DFT (LDA) gives NiCu3Ag (space group Cm) (remark: doubtful: it includes the strain energy of another functional's geometry) an energy of mixing from NiCu4 and NiAg4 in the I4/m structure of 55.24 meV/atom.